Simulation summary

When a monoclinic CuIrTe4(100) slab (space group P2/m, No. 10) is calculated with r²SCAN+rVV10, the surface energy per unit area is 0.34 J m-2.